Calculated properties

Calculations on AgNi (space group P4/mmm) (-2.4% uniaxial strain along [001]) with LDA (VWN) yield a net spin moment of 0.1 μB/atom.